r²SCAN+rVV10 run on Ca4SnTe5 [I4/mmm] finished: mean on-site interatomic force constant (IFC) for Ca = 63 N/m, mean on-site interatomic force constant (IFC) for Sn = 44 N/m, mean on-site interatomic force constant (IFC) for Te = 69 N/m
DFT-r2SCAN run on Sr5Ta4O15 [P-3c1], at T = 600 K finished: wavenumber below which vibrational modes carry 50% of the heat current = 64 cm^-1, wavenumber below which vibrational modes carry 90% of the heat current = 277 cm^-1
PBEsol+U run on CoMnO3 [R-3] finished: frequency of the strongest IR mode = 508 cm^-1, intensity of the strongest infrared line = 2473 km/mol, sum of infrared (IR) band intensities = 4017 km/mol, highest polar longitudinal optical phonon frequency = 651 cm^-1
r²SCAN + spin-orbit coupling run on TaBO4 [I41/amd], holes finished: thermoelectric power at 900 K and a carrier density of 1e+18 cm⁻³ = 771 μV/K, thermoelectric power at 900 K and a carrier density of 1e+19 cm⁻³ = 573 μV/K, thermoelectric power at 900 K and a carrier density of 1e+20 cm⁻³ = 376 μV/K, thermoelectric power at 900 K and a carrier density of 1e+21 cm⁻³ = 190 μV/K
r²SCAN + spin-orbit coupling run on Cu2MgO4 [I41/a] (remark: The undoped crystal's own electrons and holes change the coefficient by 10 μV/K or more up to 10¹⁸ per cm³ at 600 K and up to 10¹⁹ at 900 K, and the second set's often at heavier doping and lower temperature too. Those values, of which some even have their sign reversed, hang on the gap, and on giving electrons and holes the same relaxation time. r2SCAN usually makes a gap too narrow; The holes are so heavy that they may hop rather than move in bands, which the calculation assumes) finished: Seebeck coefficient S of the undoped material at 600 K = -477 μV/K, Seebeck coefficient S of the undoped material at 900 K = -376 μV/K
r²SCAN + spin-orbit coupling run on Ga2TiO5 [C2/c], holes finished: thermoelectric power at 900 K and a carrier density of 1e+18 cm⁻³ = 842 μV/K, thermoelectric power at 900 K and a carrier density of 1e+19 cm⁻³ = 644 μV/K, thermoelectric power at 900 K and a carrier density of 1e+20 cm⁻³ = 446 μV/K, thermoelectric power at 900 K and a carrier density of 1e+21 cm⁻³ = 250 μV/K
HSE06 + spin-orbit coupling run on Pt5InAs [P4/mmm] finished: intrinsic carrier conc. (T = 300 K) = 1.2e+21 per cm³, intrinsic carrier conc. (T = 600 K) = 1.2e+21 per cm³, intrinsic carrier conc. (T = 900 K) = 1.3e+21 per cm³
r²SCAN + spin-orbit coupling run on Au2SbS2 [C2/m], p-type conduction (remark: The undoped crystal's own electrons and holes change the coefficient by 10 μV/K or more up to 10¹⁸ per cm³ at 600 K and up to 10¹⁹ at 900 K, and the second set's often at heavier doping and lower temperature too. Those values, of which some even have their sign reversed, hang on the gap, and on giving electrons and holes the same relaxation time. r2SCAN usually makes a gap too narrow. HSE06 gives these bands a gap of 1.18 eV) finished: thermoelectric power at 600 K and a carrier density of 1e+18 cm⁻³ = 618 μV/K, thermoelectric power at 600 K and a carrier density of 1e+19 cm⁻³ = 479 μV/K, thermoelectric power at 600 K and a carrier density of 1e+20 cm⁻³ = 292 μV/K, thermoelectric power at 600 K and a carrier density of 1e+21 cm⁻³ = 135 μV/K
DFT-r2SCAN run on La4PdO7 [C2/m] (remark: has imaginary modes) finished: largest imaginary phonon frequency = -165 cm^-1, ω_max = 676 cm^-1, maximum longitudinal phonon frequency at the Gamma point = 644 cm^-1
r²SCAN + spin-orbit coupling run on Mg6Bi2PN [Fm-3m], electron carriers (remark: The undoped crystal's own electrons and holes change the coefficient by 10 μV/K or more up to 10¹⁸ per cm³ at 900 K, and the second set's often at heavier doping and lower temperature too. Those values hang on the gap, and on giving electrons and holes the same relaxation time. r2SCAN usually makes a gap too narrow. HSE06 gives these bands a gap of 0.61 eV) finished: maximum power factor divided by relaxation time at 600 K with a Seebeck coefficient magnitude of at least 100 μV/K = 26 ×10¹⁰ W/(m K² s)
DFT-r2SCAN run on NiAs-type titanium monoantimonide finished: coefficient of thermal expansion (CTE) in the a direction at 300 K = 5.0 ×10⁻⁶ K⁻¹, thermal expansion coefficient along the b axis at 300 K = 5.0 ×10⁻⁶ K⁻¹, lattice thermal expansion coefficient (1/c)(dc/dT) at 300 K = 16.9 ×10⁻⁶ K⁻¹
HSE06 + spin-orbit coupling run on CaMg5Bi4 [P-3m1] finished: Seebeck coefficient S of the undoped material at 300 K = -61 μV/K, Seebeck coefficient S of the undoped material at 600 K = -74 μV/K, Seebeck coefficient S of the undoped material at 900 K = -76 μV/K